{"compound": "(1 0 1)-oriented Th2S3 surface", "space_group": "Pnma", "method": "RPBE", "adsorption energy of O by RPBE [eV]": -2.828}
{"compound": "(10-12)-oriented ZrTa2C3 surface", "space_group": "P-3m1", "system": "slab: large", "method": "RPBE", "adsorption energy of O by RPBE [eV]": -0.053}
{"compound": "(0001)-oriented RuIr2 surface", "space_group": "P-3m1", "method": "RPBE", "adsorption energy of O by RPBE [eV]": 1.14}
{"compound": "CeFe6Ga6", "space_group": "Immm", "system": "(010) surface", "method": "RPBE", "adsorption energy of O by RPBE [eV]": -0.85}
{"compound": "(1 0 0)-oriented Ni2Mo3Se4 surface", "space_group": "P-1", "method": "RPBE", "adsorption energy of O by RPBE [eV]": 0.88, "adsorption energy of CO by RPBE [eV]": -1.04, "adsorption energy of O less that of CO by RPBE [eV]": 1.92}
{"compound": "(0 1 0)-oriented HfTi3N2 surface", "space_group": "Amm2", "method": "RPBE", "adsorption energy of O by RPBE [eV]": -2.91, "adsorption energy of C by RPBE [eV]": 1.77, "adsorption energy of C less that of O by RPBE [eV]": 4.68}
{"compound": "Ta4CoC2", "space_group": "P-3m1", "system": "(0001) surface, slab: large", "method": "RPBE", "adsorption energy of O by RPBE [eV]": -2.267}
{"compound": "TiW7", "space_group": "Im-3m", "system": "(110) surface", "method": "RPBE", "adsorption energy of O by RPBE [eV]": -1.83, "adsorption energy of C by RPBE [eV]": 0.93, "adsorption energy of C less that of O by RPBE [eV]": 2.76}
{"compound": "(0 1 0)-oriented orthorhombic Cu2GeSe3 surface", "space_group": "Imm2", "method": "RPBE", "adsorption energy of O by RPBE [eV]": 2.21}
{"compound": "YZr2N3", "space_group": "C2/m", "system": "slab: large", "method": "RPBE", "adsorption energy of O by RPBE [eV]": -0.935}
{"compound": "Ta2Nb", "space_group": "P-3m1", "method": "RPBE", "adsorption energy of O by RPBE [eV]": -2.332}
{"compound": "(0001)-oriented 4H-Ag surface", "system": "slab: large", "method": "RPBE", "remark": "relaxed again to a volume 8% larger than its try's", "adsorption energy of O by RPBE [eV]": 2.118}